DFT results

aqueous cleavage of the B-O bond of B(OH)2-OSi(OH)3 (a cluster model of borosilicate glass) by NH2OH (by its O), associative pathway, 3 additional explicit waters, etchant concentration 1 mol/L / PBE0-D3(BJ)/SMD//B3LYP-D4 (remark: this method missed its lab check) / G(reactant complex) − G(separated reactants) at 25 °C 9.2 kJ mol⁻¹ / ΔG‡(TS1) vs. separated reactants (B–O formation, 25 °C) 35.9 kJ mol⁻¹ / ΔG(INT1, adduct) at 25 °C relative to separated reactants 0.9 kJ mol⁻¹ / G(TS2) − G(separated reactants) for H transfer at 25 °C 44.5 kJ mol⁻¹ / G(INT2, adduct) − G(separated reactants) at 25 °C 45.9 kJ mol⁻¹ / Gibbs free energy of TS3 (B-O bond cleavage) relative to the separated reactants at 25 °C 49.5 kJ mol⁻¹
reaction of the OH⁻ anion with GeF$_3$–SiH$_3$ (model compound for SiGe) that cleaves the Ge–Si linkage in water, associative pathway, 3 additional explicit waters, etchant concentration 1 mol/L / ωB97M-V/SMD//B3LYP-D4 (remark: this method missed its lab check) / G(reactant complex) − G(separated reactants) at 25 °C 33.5 kJ mol⁻¹ / ΔG of the adduct intermediate with respect to the separate reactants at 25 °C -70.7 kJ mol⁻¹ / Gibbs energy of the second transition state relative to the separated reactants (Ge-O forms, Ge-Si breaks and H transfer, 25 °C) 83.5 kJ/mol / product-complex free energy at 25 °C, referenced to the free reactants -98.4 kJ mol⁻¹
aqueous cleavage of the Ti-N bond of Ti(OOH)(OH)2-NHTi(OH)3 (a cluster model of titanium nitride in peroxide) by HO2⁻ (keeping its O-O bond), pathway with the entering group first bound to the metal, at 1 M etchant with 3 more explicit waters / PBE0-D3(BJ)/SMD//B3LYP-D4 (remark: this method missed its lab check; includes the metal's uptake of water; the metal may hold too few waters; forms with a further bridge, which can be much lower, were left out) / G(reactant complex) − G(separated reactants) at 25 °C -42.6 kJ mol⁻¹ / relative Gibbs energy of intermediate 1 (bond intact, new group other than H2O on the metal center, 25 °C, separated reactants = 0) -29.8 kJ mol⁻¹ / ΔG(TS2, 2 H transfers) vs. separated reactants at 25 °C -2.8 kJ mol⁻¹ / relative Gibbs energy ΔG of INT2 (bond uncleaved, incoming non-water group bound to the metal, 25 °C, separated reactants as zero) -49.6 kJ mol⁻¹ / ΔG(TS3) vs. separated reactants (Ti–O formation, H transfer, 25 °C) -42.4 kJ mol⁻¹ / relative Gibbs energy of IM3 (bond unbroken, new non-aqua ligand on the metal center, separated reactants = 0, 25 °C) -65.7 kJ mol⁻¹
Si–Ge bond-breaking reaction of the SiGe model cluster Si(GeH$_3$)(OH)$_2$-GeH$_3$ with HO$_2$⁻ (O–O bond retained) in water, associative pathway, 3 additional explicit waters, etchant concentration 1 mol/L / r²SCAN-D4/SMD//B3LYP-D4 (remark: this method missed its lab check) / G(reactant complex) − G(separated reactants) at 25 °C -24.7 kJ mol⁻¹ / ΔG‡(TS1) vs. separated reactants (Si–O formation, 25 °C) 14.6 kJ mol⁻¹ / ΔG(INT1, adduct) at 25 °C relative to separated reactants -17.3 kJ mol⁻¹ / Gibbs energy at 25 °C of the second transition state, where the silicon–germanium bond breaks, referenced to infinitely separated reactants -5.9 kJ mol⁻¹ / G(INT2) − G(separated reactants) at 25 °C (bond broken, new group on the center) -26.4 kJ mol⁻¹ / Gibbs free energy of TS3 (H transfer) relative to the separated reactants at 25 °C -21.3 kJ mol⁻¹
aqueous cleavage of the Si-O bond of Si(OH)2(O⁻)-OSiH3 (a cluster model of SiO2 in an alkali) by HF, associative pathway, 3 additional explicit waters, etchant concentration 1 mol/L / DLPNO-CCSD(T)/CBS//B3LYP-D4 plus ωB97M-V/SMD solvation (remark: this method missed its lab check) / G(reactant complex) − G(separated reactants) at 25 °C -42.9 kJ mol⁻¹ / ΔG‡(TS1) vs. separated reactants (Si–F formation, 25 °C) -23.2 kJ mol⁻¹ / ΔG of the adduct intermediate with respect to the separate reactants at 25 °C -36.8 kJ mol⁻¹ / Gibbs energy at 25 °C of the second transition state, where the silicon–oxygen bond breaks, referenced to infinitely separated reactants -0.4 kJ mol⁻¹ / product-complex free energy at 25 °C, referenced to the free reactants -34.6 kJ mol⁻¹
reaction in which H$_2$O$_2$ oxidizes the Si-Si bond of the silicon model cluster Si(SiH$_3$)$_2$(OH)-SiH$_3$ in water, 6 extra explicit H2O, [etchant] = 1 M, multistep oxidation pathway / ωB97M-V/SMD//B3LYP-D4 (remark: this method missed its lab check) / G(reactant complex) − G(separated reactants) at 25 °C 19.9 kJ mol⁻¹ / G(TS1) − ΣG(isolated reactants) at 25 °C (Si–O bond formation and 2 H transfers) 81.0 kJ mol⁻¹ / ΔG of the adduct intermediate with respect to the separate reactants at 25 °C 77.4 kJ mol⁻¹ / ΔG(TS2) vs. separated reactants (Si–O forming, Si–Si and O–O breaking, 2 H transfers, 25 °C) 87.7 kJ mol⁻¹ / product-complex free energy at 25 °C, referenced to the free reactants -499.4 kJ mol⁻¹
aqueous cleavage of the Al-O bond of Al(OH)2(H2O)-OSi(OH)3 (a cluster model of a silicate of Al) by HO2⁻ (keeping its O-O bond), pathway with the entering group first bound to the metal, at 1 M etchant with 3 more explicit waters / ωB97M-V/C-PCM//B3LYP-D4 (remark: this method missed its lab check; includes the metal's uptake of water; the metal may hold too few waters; forms with a further bridge, which can be much lower, were left out) / G(reactant complex) − G(separated reactants) at 25 °C -84.3 kJ mol⁻¹ / G(TS1) − ΣG(isolated reactants) at 25 °C (Al–O bond formation and 2 H transfers) -26.0 kJ mol⁻¹ / relative Gibbs energy of intermediate 1 (bond intact, new group other than H2O on the metal center, 25 °C, separated reactants = 0) -81.1 kJ mol⁻¹ / ΔG(TS2, 2 H transfers) vs. separated reactants at 25 °C -15.6 kJ mol⁻¹ / relative Gibbs energy ΔG of INT2 (bond uncleaved, incoming non-water group bound to the metal, 25 °C, separated reactants as zero) -37.3 kJ mol⁻¹ / Gibbs free energy of TS3 (Al-O bond cleavage) relative to the separated reactants at 25 °C -32.9 kJ mol⁻¹
Si–O bond cleavage in Si(OH)F$_2$-OSiH$_3$ (a cluster model of SiO$_2$) by aqueous NH$_2$OH attacking through its O atom, associative pathway, 3 additional explicit waters, etchant concentration 1 mol/L / r²SCAN-D4/SMD//B3LYP-D4 (remark: this method missed its lab check) / G(reactant complex) − G(separated reactants) at 25 °C 0.4 kJ mol⁻¹ / ΔG‡(TS1) vs. separated reactants (Si–O formation, 25 °C) 15.7 kJ mol⁻¹ / ΔG(INT1, adduct) at 25 °C relative to separated reactants -5.6 kJ mol⁻¹ / relative free energy of TS2 at 25 °C (Si-O bond formation, separated reactants taken as zero) 33.3 kJ mol⁻¹ / G(INT2, adduct) − G(separated reactants) at 25 °C 22.8 kJ mol⁻¹ / free energy of the third transition state (3 hydrogen transfers) relative to the isolated reactants at 25 °C 42.1 kJ mol⁻¹
the aqueous oxidation of the Ge-H bond of GeH2(GeH3)-H (a cluster model of germanium) by peracetic acid, 3 further explicit waters, etchant at 1 mol/L, one-step oxidation / LC-ωPBE-D3(BJ)/SMD//B3LYP-D4 (remark: this method missed its lab check) / G(reactant complex) − G(separated reactants) at 25 °C 20.8 kJ mol⁻¹ / Gibbs energy barrier at 25 °C measured from the free reactants (Ge-H and O-O bond scission, Ge-O and H-O bond formation, transfer of 2 H) 149.3 kJ mol⁻¹ / product-complex free energy at 25 °C, referenced to the free reactants -342.2 kJ mol⁻¹
the aqueous cleavage of the Si-Si bond of Si(SiH3)(OH)2-SiH3 (a cluster model of silicon) by water (helped by HF), 3 further explicit waters, etchant at 1 mol/L, direct path with no adduct / ωB97M-V/C-PCM//B3LYP-D4 (remark: this method missed its lab check) / G(reactant complex) − G(separated reactants) at 25 °C 30.7 kJ mol⁻¹ / first-step activation free energy measured from the separated reactants (Si–O formation with Si–Si scission and H transfer, 25 °C) 107.0 kJ mol⁻¹ / Gibbs free energy of the intermediate (bond cleaved, new group on the central atom) relative to the separated reactants at 25 °C 110.1 kJ mol⁻¹ / ΔG(TS2, 2 H transfers) vs. separated reactants at 25 °C 112.5 kJ mol⁻¹ / product-complex free energy at 25 °C, referenced to the free reactants -87.6 kJ mol⁻¹
aqueous reaction of HF plus H$_3$O⁺ with BF$_2$-OSi(OH)$_3$ (a cluster representing borosilicate glass) that breaks the B-O bond, 1 M pre-complexed etchant, +3 explicit H2O, associative route / PBE0-D3(BJ)/SMD//B3LYP-D4 (remark: this method missed its lab check) / G(reactant complex) − G(separated reactants) at 25 °C 18.5 kJ mol⁻¹ / Gibbs energy of activation for TS1 measured from the separated reactants (B-F formation and H transfer, 25 °C) 26.2 kJ mol⁻¹ / ΔG(INT1, adduct) at 25 °C relative to separated reactants -24.2 kJ mol⁻¹ / G(TS2) − G(separated reactants) for H transfer at 25 °C -17.9 kJ mol⁻¹ / G(INT2, adduct) − G(separated reactants) at 25 °C -18.5 kJ mol⁻¹ / product-complex free energy at 25 °C, referenced to the free reactants -23.1 kJ mol⁻¹
reaction of the OH⁻ anion with GeH$_3$–SnH$_3$ (model compound for GeSn) that cleaves the Ge–Sn linkage in water, 3 additional explicit water molecules, 1 M etchant, direct pathway without adduct formation / ωB97M-V/C-PCM//B3LYP-D4 (remark: this method missed its lab check) / G(reactant complex) − G(separated reactants) at 25 °C 40.4 kJ mol⁻¹ / free energy of activation for step 1 (Ge-Sn bond rupture with Ge-O bond formation) relative to the separate reactants at 25 °C 58.5 kJ mol⁻¹ / Gibbs free energy of the intermediate (bond cleaved, new group on the central atom) relative to the separated reactants at 25 °C 43.6 kJ mol⁻¹ / G(TS2) − G(separated reactants) for H transfer at 25 °C 91.9 kJ mol⁻¹ / product-complex free energy at 25 °C, referenced to the free reactants 46.9 kJ mol⁻¹